DFT results

| compound | space group | functional | remark | ΔH<sub>f</sub> [eV per atom] |
|---|---|---|---|---|
| Cd<sub>2</sub>MgO<sub>5</sub>Zn<sub>2</sub> | C222<sub>1</sub>, #20 | r²SCAN | - | -1.7 |
| HfSe<sub>7</sub>Sn<sub>4</sub>Te<sub>3</sub> | P3m1, #156 | HSE06 | doubtful: it includes the strain energy of another functional's geometry | -0.5 |
| Ge<sub>4</sub>Ni<sub>3</sub>SnY<sub>2</sub> | P-4m2, #115 | vdW-DF-cx | doubtful: it includes the strain energy of another functional's geometry | -0.6 |
| Mo<sub>2</sub>S<sub>8</sub>Sn | C2/m, #12 | HSE06 | doubtful: it includes the strain energy of another functional's geometry | -0.1 |